Q: What does rev-vdW-DF2//r2SCAN+rVV10 give for the reaction Cu* + 2 Cl* + 2 CO(g) → Cu vacancy + CuCl2(CO)2(g) at a top Cu atom (originally bonded to 4 Cl) on CuCl2(001) (1.67 nm² cell) (remark: not checked against measurements; a lower magnetic state may exist; its electronic state is in doubt)?
A: The overall reaction energy, normalized per atom removed is 1.78 eV.